Relaxed structures from a DFT study of Al on Si's site next to interstitial H in HfSiO4 (I41/amd)

They can include metastable forms, forms that only their symmetry keeps from distorting, and reference structures, such as a clean host or a free molecule. Many lattices were held, and may come from another functional. Learned potentials proposed many of the starting structures, and made any amorphous part.

A supercell with the defect (1 Al, 1 H, 30 Hf, 120 O and 29 Si atoms, charge -1, net moment 1 μB), relaxed in HSE06:
181
Lattice="9.8718 3.2906 8.9562 3.2906 -9.8718 -8.9562 -3.2906 9.8718 -8.9562" pbc="T T T"
O -0.004 0.429 -16.759
Si -0.004 1.644 -15.675
O 1.211 -1.663 -15.283
O 1.218 1.642 -14.609
Hf 3.279 1.643 -14.176
O 3.292 -0.435 -13.773
O -0.003 3.729 -13.167
Si 3.291 -1.646 -12.691
Hf -0.008 1.643 -12.676
O 2.071 -4.934 -12.27
O 2.089 1.638 -12.293
O 4.504 1.656 -12.262
O 2.08 -1.652 -11.612
O 4.506 -1.648 -11.611
Si 3.288 -4.934 -11.195
Si 3.281 1.647 -11.188
Hf -0.01 4.915 -11.242
O -0.017 0.393 -10.892
O -0.023 2.896 -10.929
O 6.574 0.43 -10.782
O 6.578 2.858 -10.775
O 3.288 -6.151 -10.117
O 3.288 -3.721 -10.114
O 3.298 0.428 -10.116
O 3.248 2.862 -10.106
Hf 3.289 -8.228 -9.7
Hf 3.282 -1.638 -9.702
Si 6.573 1.643 -9.699
Al -0.012 1.653 -9.706
Hf 3.291 4.945 -9.705
O 5.367 -1.651 -9.294
O 1.214 -1.635 -9.286
O -1.211 4.922 -9.299
O 5.365 4.931 -9.288
O 1.233 5.105 -9.293
H 0.735 3.277 -8.976
O 5.363 -4.935 -8.63
O 5.365 1.646 -8.617
O 7.794 1.641 -8.628
O -1.216 8.225 -8.63
O 1.258 1.509 -8.512
Hf 3.287 -4.933 -8.221
Si 6.58 -1.646 -8.212
Hf 3.263 1.635 -8.176
Si 0.006 4.921 -8.217
Si 6.579 4.935 -8.207
O 3.287 -7.012 -7.802
O 3.285 -2.859 -7.802
O 3.315 -0.439 -7.789
O 3.262 3.732 -7.797
O 3.316 6.159 -7.789
O 6.578 -2.858 -7.13
O 6.575 -0.433 -7.131
O 6.577 3.72 -7.131
O -0.006 3.751 -7.066
O -0.021 6.147 -7.132
O 6.573 6.151 -7.132
Hf 6.584 -4.936 -6.726
Si 3.292 -1.652 -6.714
Hf -0.012 1.63 -6.723
Hf 6.574 1.643 -6.723
Si 3.289 4.943 -6.712
Hf -0.004 8.214 -6.725
O 2.071 -4.914 -6.33
O 4.504 -4.912 -6.331
O 8.652 1.623 -6.326
O 2.076 1.653 -6.252
O 4.505 1.65 -6.29
O 2.074 8.221 -6.307
O 4.5 8.234 -6.304
O 8.645 4.934 -5.654
O 4.504 -1.653 -5.632
O 2.075 -1.644 -5.636
O 8.649 -1.642 -5.638
O 4.504 4.927 -5.633
O 2.079 4.952 -5.628
Si 3.288 -4.919 -5.255
Hf 6.578 -1.647 -5.224
Si 3.298 1.649 -5.201
Si 9.868 1.629 -5.248
Hf -0.007 4.933 -5.222
Hf 6.582 4.934 -5.22
Si 3.286 8.227 -5.225
O 6.576 -6.148 -4.817
O 6.581 -3.72 -4.812
O -0.007 0.423 -4.797
O 6.571 0.429 -4.815
O -0.003 2.865 -4.787
O 6.577 2.854 -4.817
O -0.001 7.013 -4.816
O 6.572 7.016 -4.819
O 3.285 -3.714 -4.164
O 9.868 0.424 -4.16
O 9.868 2.852 -4.199
O 9.846 -3.72 -4.12
O 3.305 0.432 -4.126
O 3.302 2.863 -4.122
O 3.292 7.014 -4.144
O 3.281 9.439 -4.142
Si 6.578 -4.937 -3.735
Hf 3.285 -1.646 -3.726
Hf 9.867 -1.637 -3.723
Si -0.004 1.643 -3.726
Si 6.575 1.643 -3.734
Hf 3.289 4.938 -3.727
Si 6.57 8.229 -3.738
O 1.206 -1.643 -3.323
O 5.365 -1.645 -3.316
O 7.79 -1.638 -3.322
O 1.214 4.941 -3.313
O 5.356 4.938 -3.31
O 7.768 4.932 -3.343
O 5.365 -4.929 -2.659
O 7.787 1.634 -2.657
O 5.359 8.226 -2.654
O 7.783 8.241 -2.663
O 7.788 -4.941 -2.646
O 1.211 1.64 -2.643
O 5.365 1.649 -2.648
Hf 9.868 1.686 -2.268
Hf 9.867 -4.935 -2.23
Si 6.58 -1.638 -2.238
Hf 3.291 1.647 -2.229
Si 6.578 4.935 -2.235
Hf 3.287 8.226 -2.238
O 3.27 -2.846 -1.851
O 9.862 -2.861 -1.819
O 3.291 -0.425 -1.819
O 9.865 -0.43 -1.832
O 3.288 3.723 -1.82
O 3.291 6.151 -1.827
O 6.598 -2.852 -1.159
O 6.575 -0.427 -1.156
O 6.586 3.721 -1.157
O 6.588 6.152 -1.16
O 6.579 10.3 -1.16
Si 3.288 -1.651 -0.753
Si 9.866 -1.637 -0.75
Hf 6.585 1.654 -0.745
Si 3.295 4.938 -0.743
Hf 6.589 8.217 -0.746
O 11.083 -4.936 -0.33
O 2.074 1.646 -0.329
O 4.503 1.646 -0.332
O 8.651 1.652 -0.333
O 4.504 8.228 -0.335
O 4.503 -1.652 0.329
O 8.654 -1.639 0.336
O 11.082 -1.647 0.326
O 4.502 4.939 0.34
O 8.613 4.934 0.449
Hf 6.579 -1.644 0.746
Si 3.29 1.642 0.75
Si 9.867 1.646 0.743
Hf 6.579 11.512 0.737
Hf 6.614 4.935 0.779
O 6.576 0.428 1.164
O 6.566 2.853 1.169
O 6.572 7.016 1.166
O 6.584 9.437 1.154
O 3.292 0.425 1.824
O 9.868 0.422 1.817
O 3.289 2.858 1.827
O 9.85 2.83 1.857
Hf 9.867 -1.643 2.232
Si 6.571 1.641 2.246
Si 6.577 8.228 2.243
O 5.356 4.937 2.669
O 7.785 4.934 2.711
O 5.358 1.64 3.328
O 7.783 1.639 3.33
O 7.783 8.227 3.332
Hf 9.864 1.647 3.728
Si 6.56 4.937 3.758
O 9.861 -0.43 4.137
O 6.557 3.721 4.835
Hf 6.571 1.644 5.231
O 8.649 1.639 5.641
O 8.653 4.931 6.313
Si 9.867 1.642 6.715
O 9.868 2.857 7.796
